First-principles data

When ZnSnSbAs (P-4, no. 81) (2 + 2 superlattice) is calculated with PET-MAD-S 1.6 (machine-learned potential), the volume per atom is 28 Å^3/atom.